DFT-r2SCAN predicts that C<sub>i</sub> diffusion in NbN [P-6m2] (at rest C takes a site of N and pushes that atom out, at the highest saddle for diffusion within the (001) plane, C next to 2 N) has a lower vibrational energy ħω of C perpendicular to the migration path (host atoms fixed) of 62 meV and a ħω of C (stiffer of two modes perpendicular to the path, fixed host) of 99 meV.
DFT-r2SCAN gives C<sub>i</sub> in Au [Fm-3m] (most stable site, C next to 4 Au) a lowest of the three local vibrational mode energies of C (host atoms fixed) of 67 meV, a C vibrational energy ħω (middle of three modes, frozen host lattice) of 67 meV and an energy of the highest of the three local vibrational modes of C in a frozen host lattice of 67 meV.
DFT-r2SCAN gives C migration by the interstitial mechanism in Zr [P63/mmc] (at the highest saddle for diffusion in three dimensions, C next to 5 Zr) a lower vibrational energy ħω of C perpendicular to the migration path (host atoms fixed) of 50 meV and a ħω of C (stiffer of two modes perpendicular to the path, fixed host) of 80 meV.
DFT-r2SCAN predicts that interstitial C in HfN [Fm-3m] (another low site, C takes a site of N and pushes that atom out, C next to 1 N, host N displaced off the lattice sites, 0.01 Å from the nearest ideal N site) has a lowest of the three local vibrational mode energies of C (host atoms fixed) of 66 meV, a C vibrational energy ħω (middle of three modes, frozen host lattice) of 66 meV and an energy of the highest of the three local vibrational modes of C in a frozen host lattice of 95 meV.